Computed values

Crystal & Symmetry & System & Theory & Remark & Result \\
\hline
low-density a-InGaZnO₄ (ρ = 5.53 g/cm³) & - & O atom (bonded to 3 In and 1 Zn; 3.21 Å from the defect) at an O vacancy holding one H (charge -1; as H on metal; the missing O was bonded to 3 In and 1 Ga; nearest metals Zn at 1.4 Å, In at 1.8 Å, In at 2.3 Å, Ga at 3.0 Å and Ga at 3.5 Å) & DFT-r2SCAN & not checked against measurements; a learned potential made the glass; metals trap two of the electrons, and in HSE06 such forms are almost never as stable as charge +1; includes a lasting rearrangement of the glass; without the cell's charged background, about 0.2 eV higher per unit of positive charge; with the core hole its sign may differ & initial-state O 1s binding-energy shift (relative to its element's mean in the defect-free film) -0.35 eV; initial-state O 1s binding-energy shift (relative to the same atom without the defect) -0.01 eV \\
Si2N2O & Cmc21 & Fe on Si's site, charge 0, spin 2, about C1 symmetry, nucleus: Si with 1 O at 1.62 Å and 3 N at 1.72 to 1.73 Å, 3.14 Å from the atom with the most spin & DD-PBE0 on HSE06 geometries & - & net spin on the atom (in its Voronoi cell) 0.010 electrons \\
the third intermediate in the aqueous cleavage of the Si-N bond of Si(NH2)2(OH)-N(SiH3)2 (a cluster model of silicon nitride) by water (helped by H3PO4) & - & 3 further explicit waters, etchant at 1 mol/L, associative path; at this point: adduct & ωB97M-V/SMD//B3LYP-D4 & - & Si-N Wiberg bond order (bond to the leaving group) 0.63; intrinsic atomic orbital charge on the central Si 1.75 e; intrinsic atomic orbital charge on the leaving N -1.32 e \\
Si(001) channel with Al-doped HfO₂/SiO₂ as gate dielectric & - & O atom (bonded to 1 Si at 1.60 Å and 1 Hf at 1.99 Å with an angle of 129°; 2.4 Å into the amorphous SiO2 from the SiO2/HfO2 interface nearest the channel's upper face) in a stack & r²SCAN ΔSCF on HSE06 geometries & atoms' shifts narrowly missed their lab check; one small model of the interface & core-level O 1s binding-energy shift (relative to the mean line inside the amorphous SiO2 on the channel's upper face) -1.33 eV \\
tantalum nitride & P6̄m2 & WC-type, uniaxial strain perpendicular to (112̄0), lateral lattice parameters fixed & DFT-r2SCAN & - & true tensile stress (at 18% tensile strain) 66.9 GPa; true tensile stress (at 21% tensile strain) 70.2 GPa; true tensile stress (at 24% tensile strain) 72.1 GPa; true tensile stress (at 27% tensile strain) 72.5 GPa; true tensile stress (at 30% tensile strain) 71.9 GPa; true tensile stress (at 33% tensile strain) 70.4 GPa \\
substitutional nitrogen impurity (N_O) in an amorphous oxide of Ga and Zn in the atomic ratio 1:1 & - & O site originally coordinated by two Ga (1.84, 1.86 Å) and one Zn (1.94 Å), Fermi level at the CBM, referenced to ½N₂ and ½O₂ & HISS & a learned potential made the glass; not checked against measurements, and a related check on crystals missed; one site in one model & formation energy (charge +1) 6.68 eV; formation energy (charge -1) 3.50 eV \\
nickel monoaluminide & Pm3̄m & free-standing wire, 1.07 nm across and running along [111],, wire stoichiometry Al₁₉Ni₁₉, 38 atoms in the 1D unit cell & DFT-r2SCAN & - & share of the bulk's bonds lost in the ideal cut (bonds of up to 2.97 Å) 23 %; share of undercoordinated atoms in the ideal cut 63 % \\
stack of α-In2Se3-type Ga2Se3 (fourfold side up), α-In2Se3-type Ga2Se3 (fourfold side down) and α-In2Se3-type Ga2Se3 (fourfold side down) (bottom to top) in AcBbA BaAcB AbBcA stacking & - & stacking order: bottom → top, anions: uppercase & rev-vdW-DF2 & not checked against measurements; rough, as the gap is nearly or fully closed & valence band maximum relative to the vacuum above -6.180 eV; conduction band minimum relative to the vacuum above -6.194 eV \\
amorphous Ga2O3 & - & Ga atom (bonded to 4 O; 3.90 Å from the defect) at an O vacancy holding one H (charge -1; as H on metal; the missing O was bonded to 3 Ga; nearest metals Ga at 1.6 Å, Ga at 1.6 Å, Ga at 2.1 Å, Ga at 3.3 Å and Ga at 3.4 Å) & DFT-r2SCAN & such values missed their lab check; a learned potential made the glass; metals trap two of the electrons, and in HSE06 such forms are almost never as stable as charge +1 & quadrupole coupling C_Q of ⁷¹Ga 33.8 MHz; field-gradient asymmetry η 0.23 \\
ruthenium & P6₃/mmc & Al solute atom at the (0001) surface, B ledge (close-packed, triangular-microfacet riser) in an alternating A/B step train on the (011̄9) vicinal plane, not reconstructed, 10.5 Å mean terrace width, one Al for each 8.1 Å of ledge & r²SCAN+rVV10 on rescaled PBEsol geometries & not checked against measurements & binding energy to the step (from its best terrace site to its best step site, positive if it gathers at steps) 0.08 eV; change in the step energy per length (on moving the Al from the terrace to the step) -10 meV/Å; log10 of the ratio of its best step site's occupancy to its best terrace site's (dilute Boltzmann estimate at 25 °C) 1.3; log10 of the ratio of its best step site's occupancy to its best terrace site's (dilute Boltzmann estimate at 200 °C) 0.8; log10 of the ratio of its best step site's occupancy to its best terrace site's (dilute Boltzmann estimate at 400 °C) 0.6 \\
amorphous Al2O3 with 7.2 OH per nm² & - & reaction OH* + EtOH → OEt* + H2O (EtOH = ethanol), 1.11 nm² cell, gas at 10 Pa & transition-state theory on r²SCAN+rVV10 & this method missed its lab check on sticking probabilities; one patch of a glass that a learned potential made; the slab has a lower form & Arrhenius activation energy of the reaction from the adsorbed state (250 °C) 0.85 eV; log10 of the prefactor of the reaction from the adsorbed state in s⁻¹ (250 °C) 12.7; log10 of the rate constant of the reaction from the adsorbed state in s⁻¹ (250 °C) 4.5; log10 of the reverse rate constant in s⁻¹ (250 °C) 10.2; log10 of the reaction probability per collision (250 °C) -2.6 \\
beryllium oxide & P6₃mc & inversion boundary (IDB* model) with (101̄0) boundary plane, 2% in-plane biaxial tension (strain), periodic images 30 Å apart & DFT-r2SCAN & not checked against measurements; a shift away from the gap comes only from the repetition & theoretical band gap narrowing -0.001 eV; valence band edge relative to the perfect crystal's -0.004 eV; conduction band edge relative to the perfect crystal's -0.003 eV \\
α-quartz silica & - & pair made of magnesium replacing silicon and sulfur replacing oxygen, charge +2, atom: Mg with 4 O at 1.88 to 2.10 Å and 1 Si at 2.62 Å, part of the defect & HSE06 ΔSCF on r²SCAN geometries & such values missed their lab check, which had only other elements; the frozen core may make Mg's shifts 10 to 20% too large & core-level Mg 2p binding-energy shift (relative to Mg on Si's site at charge -2) 7.29 eV \\
perovskite SrTiO3 & - & (111) film clamped to the lattice of SrNbO3, space group Cc, pseudocubic axes a ≤ b ≤ c, single domain at 0 K and fixed strain & DFT-PBEsol & the same calculation in r2SCAN+rVV10 missed its lab check; the cell is polar, so this may be a frozen ferroelectric's response; omits the quantum motion that keeps real SrTiO3 non-polar & lowest principal static permittivity 50.5; middle principal static permittivity 60.9; highest principal static permittivity 145 \\
zinc-blende silicon carbide & - & interstitial carbon, 3C polytype, charge 0, spin 1, about D2d symmetry, nucleus: Si with 4 C at 1.78 to 1.89 Å, 1.78 Å from the atom with the most spin, mean of 4 alike & PBEsol on HSE06 geometries & not a gapped ground state in this method; the isotropic part lacks core polarization & isotropic ²⁹Si hyperfine coupling a -42.8 MHz; axial ²⁹Si hyperfine coupling b (A∥ = a + 2b) -3.80 MHz \\
Al(CH3)3 adsorbed on Rh(111) precovered with 7.0 CH3 per nm² & - & 1.01 nm² cell & r²SCAN+rVV10//rev-vdW-DF2 & the same calculation in rev-vdW-DF2 missed its lab check on clean surfaces; the slab's lower magnetic state isn't used & adsorption energy (negative if bound) -0.50 eV \\
the gas-phase dissociative electron attachment e⁻ + HNO → NO⁻ + H & - & - & ωB97M-V//ωB97X-D3(BJ) & not checked against measurements & thermochemical threshold energy at 0 K 1.88 eV \\
single Ti-for-Co substitution 3.0 Å under the mixed Co–Si termination of CoSi(100) & - & - & rev-vdW-DF2 & this method missed its lab check on pure metals; the clean slab may be magnetic & substitution energy (Ti taken from solid Ti, Co returned to ferromagnetic solid Co) 0.85 eV \\
Sc3OsC4 & C2/m & r2SCAN structure, axes b < c < a & DFT-r2SCAN & - & product ρλ of resistivity and mean free path (constant mean free path, from the conductivity's mean over directions) 25.7 ×10⁻¹⁶ Ω m² \\
clean TiN (100) facet & - & reaction Ru(EtCp)(dmpd) → Ru(EtCp)* + dmpd* (Ru(EtCp)(dmpd) = (2,4-dimethylpentadienyl)(ethylcyclopentadienyl)ruthenium) at a full inhibitor layer of butanal (bound by butanal → C4H7O* + ½ H2; 5.6 per nm²), less one molecule per cell,, cell footprint 1.78 nm², gas pressure set to 10 Pa & transition-state theory on optB88-vdW//r²SCAN+rVV10 & not checked against measurements; from a constrained structure, not a true saddle; the final products' energy is unknown; with estimated vibrations & log10 of the net rate per site in s⁻¹, ignoring competing reactions (150 °C) -57.7; log10 of the net rate per site in s⁻¹, ignoring competing reactions (250 °C) -47.0; log10 of the net rate per site in s⁻¹, ignoring competing reactions (350 °C) -39.6 \\
AlMe2Cl adsorbed on bare Si(100), with buckled dimers (p(2×2)) & - & coverage 0.85 per nm², intact & HSE06-D3//r²SCAN+rVV10 & the same calculation in r2SCAN+rVV10 missed its lab check; partly dissociated, with a bond stretched by over 18%; counts from the monomer, though the vapour can be largely dimers; at best metastable, as a reacted form is lower in r2SCAN+rVV10 & adsorption energy (negative if bound) -2.12 eV \\
gas-phase oxidative addition Ru(dmbd)(CO)2 + Si2H6 → Ru(SiH3)2(dmbd)(CO)2 & - & dmbd: 2,3-dimethylbutadiene & ωB97M-V//ωB97X-D3(BJ) & - & Eckart tunneling factor at the highest transition state (100 °C) 1; Eckart tunneling factor at the highest transition state (200 °C) 1; Eckart tunneling factor at the highest transition state (300 °C) 1; Eckart tunneling factor at the highest transition state (400 °C) 1 \\
lone tantalum (Ta) atom on free-standing monolayer h-BN with a six-atom vacancy cluster forming one ring & - & - & r²SCAN+rVV10 & this method missed its lab check & binding energy (at its deepest site, against the free atom, positive if bound) 8.17 eV; energy relative to bulk Ta (at its deepest site) 0.13 eV; energy relative to an adatom on the pristine sheet (at its deepest site) -7.37 eV \\
the gas-phase reaction MgCp(NMe2) → MgCp + NMe2 & - & - & r²SCAN-D4//PBE0-D3(BJ) & not checked against measurements & bond dissociation enthalpy at 298 K 253.6 kJ/mol \\
carbon & Fd3̄m & substitutional oxygen, charge state -1, 1 unpaired electron, free-carrier scattering neglected, defect concentration 1 × 10²⁰ cm⁻³ & HSE06 (partly with r²SCAN force constants) + T-matrix and Boltzmann transport & the same calculation in r2SCAN missed its lab check on dopants that give free carriers; leaves out scattering by the defect's spin or reorientation; rough, as its spin state depends on the k-points & lattice thermal conductivity at 200 K 1570 W/(m K); lattice thermal conductivity at 400 K 594 W/(m K); lattice thermal conductivity at 600 K 482 W/(m K) \\
perovskite-type LaScO₃ & - & (111) film at 0% biaxial strain, space group Pnma, pseudocubic axes a ≤ b ≤ c, single domain at 0 K and fixed strain & r²SCAN+rVV10 with PBEsol's Born charges and ε∞ & not checked against measurements; functionals give different space groups & lowest principal static permittivity 29.5; middle principal static permittivity 30.1; highest principal static permittivity 31.6 \\
amorphous Si3N4 with 4.3 F and 4.3 NH per nm² & - & etch step (*N)2SiF2 + H2O(g) → (*N)SiF2(OH) + *NH (H2O breaking the Si-N back bond; once the site has reacted with 1 HF), bonded neighbors of one Si in the initial state: F (1.58 Å), F (1.58 Å), N (1.73 Å), N (1.74 Å), lateral cell area 1.16 nm² & transition-state theory on r²SCAN+rVV10 & this method missed its lab check on barriers; its edge-sharing tetrahedra may be unusually reactive; one patch of a glass that a learned potential made; one site of one small amorphous model; the surface is metastable, as it has a lower form & log10 of the rate of crossing the barrier in s⁻¹ (from the gas at 1 Torr, per free site, 25 °C) -13.0; log10 of the rate of crossing the barrier in s⁻¹ (from the gas at 1 Torr, per free site, 250 °C) -6.6; log10 of the rate of crossing the barrier in s⁻¹ (from the gas at 1 Torr, per free site, 600 °C) -3.0; log10 of the rate constant of crossing the barrier in s⁻¹ (from the adsorbed state, 25 °C) -11.3; log10 of the rate constant of crossing the barrier in s⁻¹ (from the adsorbed state, 250 °C) -1.6; log10 of the rate constant of crossing the barrier in s⁻¹ (from the adsorbed state, 600 °C) 3.6 \\
cleavage of the Si–H bond in the SiGe cluster model SiH₂(GeH₃)-H by aqueous F⁻ & - & plus 3 explicit H2O, etchant conc. 1 M, proceeding associatively & ωB97M-V/SMD//B3LYP-D4 & this method missed its lab check & Gibbs energy of the reactant complex relative to the separated reactants (25 °C) 34.2 kJ/mol; Gibbs energy of the first transition state relative to the separated reactants (Si-F forms, 25 °C) 55.0 kJ/mol; Gibbs energy of the intermediate relative to the separated reactants (adduct, 25 °C) 45.3 kJ/mol; Gibbs energy of the second transition state relative to the separated reactants (Si-H breaks and H transfer, 25 °C) 115.9 kJ/mol; Gibbs energy of the product complex relative to the separated reactants (25 °C) -22.6 kJ/mol \\
wurtzite AlN with Mg on 25% of the cation sites and Zr on 25% of the cation sites & - & stress-free, one quasi-random Al24Mg12Zr12N48 cell & r²SCAN+rVV10 & - & density 3.896 g/cm³; effective polar phonon frequency (perpendicular to c) 575 cm-1; effective polar phonon frequency (along c) 420 cm-1 \\
CH3NCH2 adsorbed on Al-terminated RuAl(100) & - & - & r²SCAN+rVV10//rev-vdW-DF2 & the same calculation in rev-vdW-DF2 missed its lab check on binding energies & harmonic free energy of adsorption at 10 Pa (200 °C) -0.22 eV; harmonic free energy of adsorption at 10 Pa (300 °C) 0.05 eV; harmonic free energy of adsorption at 10 Pa (400 °C) 0.32 eV \\
bare Mo(110) & - & reaction Ru(EtCp)2 → C14H17Ru* + H* (by C-H scission; Ru(EtCp)2 = bis(ethylcyclopentadienyl)ruthenium) at a full inhibitor layer of pyridine (bound by pyridine → C5H4N* + ½ H2; 4.6 per nm²), less one molecule per cell,, 1.54 nm² cell, gas at 10 Pa & transition-state theory on rev-vdW-DF2//r²SCAN+rVV10 & not checked against measurements; assumes that the H is carried off; the inhibitors move aside, over an unknown barrier; with estimated vibrations & log10 of the net rate per site in s⁻¹, ignoring competing reactions (150 °C) -2.3; log10 of the net rate per site in s⁻¹, ignoring competing reactions (250 °C) -2.1; log10 of the net rate per site in s⁻¹, ignoring competing reactions (350 °C) -2.0 \\
Re(0001) with 1.0×10¹⁴ cm⁻² F adsorbed on the terrace & - & etch step *ReF + *F → ReF2(g) (the Re is an adatom, and takes F from the terrace), periodic surface cell, 1.05 nm² in area & rev-vdW-DF2//r²SCAN+rVV10 & not checked against measurements; a higher saddle may lie on the way; the open-shell product is less sure & overall barrier (largest rise from any state to a later one, desorption included) 5.90 eV \\